| crystal | symmetry | case | functional | result |
|---|---|---|---|---|
| L12 Pt3In | - | - | WC | density of states within about 0.2 eV of the Fermi energy 0.761 states/eV per atom; mean magnitude of the group velocity on the Fermi surface 3.924 10⁵ m/s |
| La3As2Se | Immm | - | hybrid DFT (HSE06) | lowest zone-center optical phonon frequency (negative if imaginary) 87.96 cm⁻¹ |
| Mg4SnSe2Te3 | R3m | +2% biaxial strain in the (0001) plane | DFT (r2SCAN) | εzz (z normal to the (0001) plane) -1.369 % |
| Pd3FeZn2 | P4/mmm | in the unit cell of Pd3FeCu2 | MS-B86bl | total magnetic moment per atom 0.58 μ_B/atom |